TiO2 (α-PbO2 prototype, 12 f.u.) with 4 Zn-for-Ti and 8 Sb-for-Ti substitutions, lowest-energy configuration found, relaxed to zero stress, space group P-1; r2SCAN+rVV10 (remark: not checked against measurements; the α-PbO2-type cell's phonons weren't tested); average bond length at the Sb sites: 1.989 Å; ECN of Sb: 5.8; average bond length at the Zn sites: 2.080 Å; ECN of Zn: 5.8